Crystal; Method; Remark; Result
amorphous Si77Al18B5 oxynitride with 21% N; r2SCAN; a learned potential made the glass; dielectric constant κ (static) 5.17
a-Si22.3Al9.2B8.4O38.5N21.6; r2SCAN+rVV10; a learned potential made the glass; "mass density 2.642 g/cm³; Young's modulus E 127 GPa; average cation coordination 3.88; average bond length d_avg 1.666 Å; ΔE_f -2.18 eV per atom"
a-Hf28.2Lu12.1O29.8N29.8; r2SCAN+rVV10; a learned potential made the glass; "mass density 10.02 g/cm³; Young's modulus E 151 GPa; average cation coordination 5.77; average bond length d_avg 2.176 Å; ΔE_f -2.70 eV per atom"
a-B18.1Al13.9Si10.1O37.7N20.3; r2SCAN+rVV10; a learned potential made the glass; "mass density 2.463 g/cm³; Young's modulus E 106 GPa; average cation coordination 3.63; average bond length d_avg 1.637 Å; ΔE_f -2.15 eV per atom"
a-Si-Mg-Al-O (cation ratio Si:Mg:Al = 54:26:20); r2SCAN; a learned potential made the glass; formation energy E_f -2.959 eV per atom
amorphous Ta32Zr31Y19Hf18 oxide; r2SCAN with HSE06's shift; a learned potential made the glass; "calculated optical band gap (Tauc) 4.89 eV; refractive index (633 nm) 2.127"
a-Ga-In-Sn-Zn-O (cation ratio Ga:In:Sn:Zn = 29:29:29:13); r2SCAN with HSE06's shift; a learned potential made the glass; refractive index (633 nm) 2.031
a-AsS4; a learned potential; -; "mass density 2.457 g/cm³; total atom concentration 36.42 atoms/nm³; mean coordination number ⟨r⟩ 2.197"
amorphous Si26Te50S24; r2SCAN with HSE06's shift; a learned potential made the glass; refractive index (1550 nm) 2.699
amorphous germanium-arsenic-antimony-tellurium (46 at.% Ge, 5 at.% As, 19 at.% Sb and 30 at.% Te); r2SCAN+rVV10; a learned potential made the glass; "mass density 5.570 g/cm³; Young's modulus E 36.6 GPa; mean coordination 3.23; average bond length d_avg 2.655 Å; ΔE_f 0.100 eV per atom"
amorphous Si58Al33Ti9 oxide; r2SCAN+rVV10; a learned potential made the glass; "mass density 2.506 g/cm³; Young's modulus E 78.0 GPa; average cation coordination 4.15; average bond length d_avg 1.701 Å; ΔE_f -3.02 eV per atom"
iron-cobalt-tantalum metallic glass (51 at.% Fe, 34 at.% Co and 15 at.% Ta); r2SCAN; a learned potential made the glass; "mass density 10.06 g/cm³; mean coordination 12.7; average bond length d_avg 2.619 Å; ΔE_f 0.0706 eV per atom"